HSE06 hybrid DFT run on protoenstatite (magnesium metasilicate) finished: BTE-calculated a-axis lattice thermal conductivity κL at T = 300 K at the HSE06 level = 2.97 W/(m·K), HSE06-BTE κl ∥ b at 300 K = 3.13 W/(m·K), HSE06 κph(300 K) along the crystallographic c axis from the Peierls–Boltzmann equation = 7.52 W/(m·K), phonon mean free path at 50% cumulative lattice thermal conductivity at 300 K (BTE, HSE06) = 8.1 nm, average isotopically pure lattice thermal conductivity at 300 K (BTE, HSE06) = 4.64 W/(m·K), HSE06-BTE ratio of four-phonon to total scattering for heat-conducting modes at T = 300 K = 10.3 % [experiment: MgSiO3 (enstatite, Pbca): thermal conductivity = 4.47 W/(m K) (293 K), thermal conductivity = 4.34 W/(m K) (293 K)]
r2SCAN meta-GGA run on HBO₂ (metaboric acid) in P2₁ finished: total magnetic moment per atom = 0.0 μ_B/atom
HSE06 hybrid DFT run on BaCO₃ (barium carbonate) in R3m finished: electronic dielectric constant = 2.65, minimum optical phonon frequency at q = 0 = 138 cm⁻¹, maximum phonon frequency ω_max at Γ (with NAC) = 1574 cm⁻¹
r2SCAN meta-GGA run on Li₄ZnAlAs₃ in Cm finished: total magnetic moment per atom = 0.0 μ_B/atom
Boltzmann equation in r²SCAN run on TiTaRu₄AlSi in R3m, temperature: 300 finished: mean phonon Γ/ω at 300 K (r2SCAN BTE) = 0.34 %, fraction of the phonon thermal conductivity carried by interband tunneling at 300 K (r2SCAN BTE) = 0.74 %
r²SCAN+DMFT at 600 K with no U on the anions, paramagnetic, at long wavelengths run on LiMnCrO4 in P4122, double counting: following, bands: r2scan, kelvin: 600, wavelength: 633 finished: long-wavelength index of refraction from dynamical mean-field theory = 2.29
r2SCAN meta-GGA run on LaOI (lanthanum oxyiodide) in P4/nmm finished: calculated density = 5.65 g/cm3, energy above the convex hull of competing phases = -179 meV atom⁻¹, E_coh = 5.75 eV per atom
r2SCAN meta-GGA run on Al5CN4 in R3m, (10-11) surface finished: E_surf = 2.0 J/m2
optB86b-vdW run on Pt2ZnGa in P4/mmm finished: heat of formation = -0.6 eV per atom
r2SCAN meta-GGA run on Zr₆PtPb in Pm-3 finished: heat of formation = -0.4 eV per atom
Boltzmann equation in PET-OMat, on a structure that the potential relaxed and DFT didn't, with Lu's mass set to 150.4 run on Sm₃LuO₆ in Ia-3, temperature: 300, mass of: Lu, mass: 150.4 finished: MLIP-BTE ⟨κl⟩ at 300 K with one element assigned a different mass = 8.49 W/(m·K), largest eigenvalue of the κl tensor at 300 K (Peierls–Boltzmann equation, machine-learned force field, mass of one species rescaled) = 8.49 W/(m·K), phonon thermal conductivity κph in the lowest-κ direction at 300 K, from the Boltzmann equation with an ML potential and a modified mass for one element = 8.49 W/(m·K), κ_lat anisotropy (max/min) at 300 K from the phonon BTE using an ML potential, with mass substitution on one element = 1.00, isotopically pure κ_lat at 300 K (orientational average, phonon BTE, machine-learned force field, mass substitution on one element) = 8.57 W/(m·K), phonon ⟨Γ/ω⟩ at 300 K (MLIP, BTE, modified mass for one element) = 2.00 %
HSE06 hybrid DFT run on TiF₂ (titanium difluoride) in P6₃/mmc finished: calculated direct band gap = 2.25 eV